Calculated properties

TiO2 (titanium(IV) oxide) [P3221] (+1.6% biaxial strain in the (0001) plane, other dimensions held) was studied in PET-OMAD-S (machine-learned potential), where its energy relative to the unstrained cell equals 4.719 meV/atom and its mean in-plane stress, positive in tension equals 2.403 GPa.
GeSi2O6 [C222] (+3% uniaxial strain along [010]) was studied in GGA-PBEsol, where its calculated band gap equals 4.51 eV.